Simulation summary

## AgCuTiS₃ (#11)
r²SCAN results
minimum Cu–S interatomic distance: 2.24 Å
minimum Ti–S interatomic distance: 2.37 Å
minimum Ag–S interatomic distance: 2.70 Å

## Ce₃Rh₂Si₂ (#57)
r²SCAN results
minimum Rh–Si interatomic distance: 2.50 Å
minimum Ce–Rh interatomic distance: 2.87 Å
minimum Ce–Si interatomic distance: 3.02 Å

## Li7Ba2CuN4 (Imm2)
r²SCAN results
minimum Cu–N interatomic distance: 1.87 Å
minimum Li–N interatomic distance: 1.88 Å
minimum Ba–N interatomic distance: 2.74 Å

## RbAgFeCl₅ (#15)
r²SCAN+U+rVV10 results
minimum Fe–Cl interatomic distance: 2.21 Å
minimum Ag–Cl interatomic distance: 2.42 Å
minimum Rb–Cl interatomic distance: 3.21 Å